Computed values

When a shorted capacitor of tetragonal (P4mm) BaTiO3 (001) between RuO2-ended SrRuO3(001) electrodes (17 cation planes thick, ending in BaO, cubic perovskite SrRuO3 strained to fit the film, abrupt single-domain model, with La in place of all the outermost cations at its top interface, polarized away from the top interface) is calculated with PBEsol on r2SCAN+rVV10 geometries (remark: the same calculation in HSE06 missed its lab check; sensitive to spin; a band edge is near the Fermi level in r2SCAN+rVV10, so carriers may spill into the film), the EC − EF at the interface that the polarisation points away from is 0.20 eV, the conduction-band offset from the electrode Fermi level (P toward the interface) is -0.03 eV, the φBp at the interface where P points from the electrode into the film is 1.63 eV and the Φp (P pointing toward the interface) is 1.86 eV.